{"compound": "monoclinic KNaTiO₃", "space_group": "#15", "system": "positive charge carriers (holes)", "method": "HSE06+SOC", "maximum power factor divided by relaxation time at 300 K [×10¹⁰ W/(m K² s)]": 9.3, "maximum power factor divided by relaxation time at 600 K [×10¹⁰ W/(m K² s)]": 24, "maximum power factor divided by relaxation time at 900 K [×10¹⁰ W/(m K² s)]": 33}
{"compound": "hexagonal ScAuSi", "space_group": "#187", "system": "conduction-band electrons", "method": "HSE06+SOC", "maximum power factor divided by relaxation time at 300 K [×10¹⁰ W/(m K² s)]": 4.8, "maximum power factor divided by relaxation time at 600 K [×10¹⁰ W/(m K² s)]": 7.1, "maximum power factor divided by relaxation time at 900 K [×10¹⁰ W/(m K² s)]": 5.1}
{"compound": "chalcopyrite ZnGeSb₂", "system": "conduction-band electrons", "method": "r²SCAN+SOC", "remark": "The undoped crystal's own electrons and holes change the coefficient by 10 μV/K or more up to 10¹⁸ per cm³ at 300 K, up to 10¹⁹ at 600 K and up to 10²⁰ at 900 K, and the second set's often at heavier doping and lower temperature too. Those values hang on the gap, and on giving electrons and holes the same relaxation time. r2SCAN usually makes a gap too narrow. HSE06 gives these bands a gap of 0.47 eV", "maximum power factor divided by relaxation time at 300 K [×10¹⁰ W/(m K² s)]": 13, "maximum power factor divided by relaxation time at 600 K [×10¹⁰ W/(m K² s)]": 45, "maximum power factor divided by relaxation time at 900 K [×10¹⁰ W/(m K² s)]": 80}
{"compound": "cubic Sr₂AuSb", "space_group": "#225", "system": "conduction-band electrons", "method": "r²SCAN+SOC", "remark": "The undoped crystal's own electrons and holes change the coefficient by 10 μV/K or more up to 10¹⁸ per cm³ at 600 K and up to 10¹⁹ at 900 K, and the second set's often at heavier doping and lower temperature too. Those values hang on the gap, and on giving electrons and holes the same relaxation time. r2SCAN usually makes a gap too narrow. HSE06 gives these bands a gap of 0.70 eV", "maximum power factor divided by relaxation time at 300 K [×10¹⁰ W/(m K² s)]": 54, "maximum power factor divided by relaxation time at 600 K [×10¹⁰ W/(m K² s)]": 130, "maximum power factor divided by relaxation time at 900 K [×10¹⁰ W/(m K² s)]": 180}
{"compound": "tetragonal SrZnPF", "space_group": "#129", "system": "positive charge carriers (holes)", "method": "HSE06+SOC", "maximum power factor divided by relaxation time at 300 K [×10¹⁰ W/(m K² s)]": 29, "maximum power factor divided by relaxation time at 600 K [×10¹⁰ W/(m K² s)]": 55, "maximum power factor divided by relaxation time at 900 K [×10¹⁰ W/(m K² s)]": 77}
{"compound": "orthorhombic Ca₅Al₂P₆", "space_group": "#55", "system": "positive charge carriers (holes)", "method": "HSE06+SOC", "maximum power factor divided by relaxation time at 300 K [×10¹⁰ W/(m K² s)]": 16, "maximum power factor divided by relaxation time at 600 K [×10¹⁰ W/(m K² s)]": 24, "maximum power factor divided by relaxation time at 900 K [×10¹⁰ W/(m K² s)]": 29}
{"compound": "Sc(NH3)Br3", "space_group": "P-1", "system": "holes", "method": "HSE06+SOC", "maximum power factor divided by relaxation time at 300 K [×10¹⁰ W/(m K² s)]": 6.7, "maximum power factor divided by relaxation time at 600 K [×10¹⁰ W/(m K² s)]": 11, "maximum power factor divided by relaxation time at 900 K [×10¹⁰ W/(m K² s)]": 14}
{"compound": "HfZrO4", "space_group": "P-1", "system": "electrons", "method": "HSE06+SOC", "maximum power factor divided by relaxation time at 300 K [×10¹⁰ W/(m K² s)]": 7.2, "maximum power factor divided by relaxation time at 600 K [×10¹⁰ W/(m K² s)]": 19, "maximum power factor divided by relaxation time at 900 K [×10¹⁰ W/(m K² s)]": 31}